First-principles data

When a WN (10-12) contact on Ba2ZrO4 (001), lattice match 2 is calculated with r2SCAN+rVV10 with HSE06 band edges (remark: this method failed a lab check: a barrier's change between two metals on one substrate), the Schottky barrier Φn is 0.812 eV and the Schottky barrier Φp is 3.80 eV.

When P6/mmm SrAg5(10-10) on C2/m Al2O3(100) is calculated with r2SCAN+rVV10 with HSE06 band edges (remark: this method failed a lab check: a barrier's change between two metals on one substrate), the Schottky barrier Φn is 1.72 eV and the Schottky barrier Φp is 4.92 eV.